Nb2ZrHfN4 [Pmm2] by rSCAN (remark: doubtful: it includes the strain energy of another functional's geometry) => energy of mixing from ZrNbN2 and HfNbN2 in the P3m1 structure 0.380 meV/atom